First-principles data

* tetragonal BaAl2ZrO6 (space group P4/mmm): PBEsol volume 10.5 Å³ per atom